Calculations on the bcc Ta(110) / fcc Al(111) junction (listed from the bottom up, matched at 5:6 surface cells, strained by up to 2.3%, each crystal's close-packed rows turned from the last one's by 19°) with r²SCAN (remark: this method missed its lab check; an idealized interface) yield a W_a for Al over Ta of 3.49 J/m². Calculations on the fcc Rh(111) / 11 atomic planes of N-terminated rock-salt TiN(111) / fcc Rh(111) junction (listed from the bottom up, matched at 9:7:9 surface cells, strained by up to 1.2%, each crystal's close-packed rows turned from the last one's by 19° then 19°, the two leads twinned) with r²SCAN (remark: this method missed its lab check; an idealized interface; it has moments that may be an artifact) yield a thermodynamic work of adhesion, upper rhodium on TiN of 2.03 J/m².